Compound & System & Theory & Remark & Pd 3d5/2 core-level binding energy relative to E$_F$ (calibrated against one experimental peak) [eV] & Pd 3d5/2 core-level shift with respect to the substrate line [eV] \\
\hline
clean (111) surface of palladium & surface Pd atom (bonded to H and 9 Pd; level with the adsorbate-free surface's top heavy atom; one of 3 alike) beside reacted HBr (split into Br (on Pd) and H (on Pd)), 0.95 nm⁻² coverage & PBEsol ΔSCF on r2SCAN+rVV10 geometries & other products may be lower & 335.01 & -0.07 \\